Computed values

formula	space group	case	functional	remark	result
Zn2Cd2S2SeTe	C2	1:1 superlattice	hybrid DFT (HSE06)	-	ρ_calc 5.090 g/cm³; mean nearest-neighbor separation 2.469 angstrom; lattice parameter a 8.267 angstrom; unit cell dimension b 11.86 angstrom; lattice constant c 5.858 angstrom; cell angle beta (conventional cell) 134.7 °
BaSrGaNbO6	R-3m	2:2 superlattice	N12	doubtful	hole effective mass (harmonic mean over directions) 1.317 m0